Simulation summary

With r²SCAN, we obtain for C_{i} in molybdenum (Mo) (at the lowest point of the migration energy curve) (remark: the same calculation in PBEsol missed its lab check) a relaxation volume of 8.5 Å³.

Calculations on Cl on O's site in amorphous In-Ga oxide (In:Ga = 1:1) (at an O site originally bonded to Ga at 1.85 Å, Ga at 1.88 Å, Ga at 2.04 Å) with HISS (remark: a learned potential made the glass; not checked against measurements; one site in one model) yield a reaction energy of filling the O vacancy (negative if favourable) (from ½Cl2, charge 0 when empty and +1 when filled, Fermi level at the conduction band minimum) of -1.80 eV and a reaction energy of filling the O vacancy (negative if favourable) (from ½Cl2, charge +2 when empty and +1 when filled, Fermi level at the conduction band minimum) of -2.28 eV.

With r2SCAN with semicore states, we obtain for an O atom (bonded to 2 In and 2 Zn at 1.97 to 2.18 Å) (the higher in coupling of 2 such) in amorphous In-Zn oxide (In:Zn = 1:3) (defect-free, quenched sample 3) (remark: such values missed their lab check; a learned potential made the glass) a quadrupole coupling C_Q of ¹⁷O of 3.18 MHz.

Calculations on an O vacancy with added F near the interface of amorphous Al2O3 on β-Ga2O3(-201) (z = 1.1 Å into amorphous Al2O3, with z = 0 at interface 1) with HSE06 (remark: one site in one model) yield a net spin moment (charge state +1) of 0.00 μB, a length of the F atom's shortest bond, to Al (charge state +1) of 1.826 Å and an intrinsic atomic orbital (IAO) charge of the F atom (charge state +1) of -0.46 e.